Simulation summary

Mg2ScPd (Cmcm, No. 63), tantalum-on-scandium substitution (TaSc), 1/6 substitution
functional: AM05
density of electronic states g(E) within roughly 0.4 eV on either side of the Fermi level: 0.680 states/eV per atom

Ni6In2N (P4/mmm), neutral In vacancy, 36-atom cell
functional: PBEsol
density of electronic states g(E) within roughly 0.4 eV on either side of the Fermi level: 0.818 states/eV per atom

zirconium monosulfide (P4/nmm, No. 129), lead-on-zirconium substitution (PbZr), 1/16 substitution
functional: LDA
density of electronic states g(E) within roughly 0.4 eV on either side of the Fermi level: 0.583 states/eV per atom

Sr2Pt3AgGe4 (C222, No. 21), indium-on-germanium substitution (InGe) (site 3 of 3), 1/12 substitution
functional: WC
density of electronic states g(E) within roughly 0.4 eV on either side of the Fermi level: 0.456 states/eV per atom

AuIn2 (Fm-3m), Ti substituting for In, 6.25% Ti
functional: HSE06
density of electronic states g(E) within roughly 0.4 eV on either side of the Fermi level: 0.343 states/eV per atom

Sr3HfV2O9 (P-3m1, No. 164), chromium-on-vanadium substitution (Cr(V)), 1/4 substitution
functional: PBEsol
density of electronic states g(E) within roughly 0.4 eV on either side of the Fermi level: 0.251 states/eV per atom
spin polarization P close to the Fermi level: 15.20 %
cell spin magnetic moment: 4.033 Bohr magnetons
max. atomic spin moment m_s: 2.073 Bohr magnetons

CuCoAs (P4/nmm, No. 129)
functional: PBEsol
density of electronic states g(E) within roughly 0.4 eV on either side of the Fermi level: 0.680 states/eV per atom
spin polarization P close to the Fermi level: 4.47 %
max. atomic spin moment m_s: 0.131 Bohr magnetons

Sc2Se (P6_3/mmc, No. 194), tantalum-on-scandium substitution (TaSc), 1/16 substitution
functional: PBEsol
density of electronic states g(E) within roughly 0.4 eV on either side of the Fermi level: 1.182 states/eV per atom

ScTe (P63/mmc)
functional: HISS
density of electronic states g(E) within roughly 0.4 eV on either side of the Fermi level: 0.459 states/eV per atom

triiron tetraoxide (Cmcm, No. 63)
functional: PBEsol
density of electronic states g(E) within roughly 0.4 eV on either side of the Fermi level: 0.544 states/eV per atom
max. atomic spin moment m_s: 3.473 Bohr magnetons
experiment: Fe3O4 (Fd-3m): ordered moment = 3.82 μB (for Fe, A site, polarized neutron diffraction)

Cu13Zn3 (P-6m2, No. 187)
functional: PBEsol
density of electronic states g(E) within roughly 0.4 eV on either side of the Fermi level: 0.285 states/eV per atom

La6In2O (Fm-3m, No. 225), neutral lanthanum-on-indium antisite defect (LaIn), periodic cell with 36 atoms
functional: HSEsol
density of electronic states g(E) within roughly 0.4 eV on either side of the Fermi level: 0.821 states/eV per atom

Co5Ni2Ga (Amm2, No. 38), neutral cobalt-on-nickel antisite defect (CoNi) (site 1 of 2), periodic cell with 32 atoms
functional: SOGGA11
density of electronic states g(E) within roughly 0.4 eV on either side of the Fermi level: 1.208 states/eV per atom
spin polarization P close to the Fermi level: -50.44 %
cell spin magnetic moment: 33.45 Bohr magnetons
max. atomic spin moment m_s: 1.594 Bohr magnetons

Yb2InGe2 (P4/mbm, No. 127)
functional: HSE06
density of electronic states g(E) within roughly 0.4 eV on either side of the Fermi level: 0.400 states/eV per atom

Zr4Ti4CuAg3 (I4mm)
functional: PBEsol
density of electronic states g(E) within roughly 0.4 eV on either side of the Fermi level: 0.916 states/eV per atom
isotropic shear modulus μ (Hill approximation): 42.72 GPa
VRH-averaged elastic modulus E: 114.5 GPa
max. Γ phonon freq. (computed cell): 277.0 cm⁻¹
energy relative to the composition-weighted average of ZrTiAg and ZrTiCu in their P4/nmm forms: 9.810 meV atom⁻¹
polycrystalline Poisson's ratio ν (Hill average): 0.340

Sc3Hf3MnTeSe (P-6, No. 174)
functional: HSE06
density of electronic states g(E) within roughly 0.4 eV on either side of the Fermi level: 0.513 states/eV per atom
spin polarization P close to the Fermi level: -5.85 %
max. atomic spin moment m_s: 2.852 Bohr magnetons